r²SCAN+rVV10 run on amorphous SiO2, one CH4 molecule, at one cell's bottleneck, in a ring of 7 Si and 7 O atoms, centred 2.02 Å from the nearest atom of the undisturbed glass, closest contact H to O 1.96 Å, at the transition state (remark: a learned potential made the glass) finished: 13th highest harmonic normal-mode frequency of the gas species with the glass network fixed = 280 cm^-1, 14th highest harmonic normal-mode frequency of the gas species with the glass network fixed = 260 cm^-1
r²SCAN+rVV10 run on p-OSG (SiCOH) with 2 CH3 per 3 Si (cell composition Si27C18O45H54), one Ar atom, most stable site in a single supercell, center 2.95 Å from the nearest unperturbed host atom, shortest guest–host distance d(Ar–H) = 2.99 Å, static (remark: the glass is a bond-switching model) finished: highest harmonic eigenfrequency of the guest with the glass immobilised = 50 cm^-1, 2nd highest harmonic frequency of the guest (host atoms fixed) = 30 cm^-1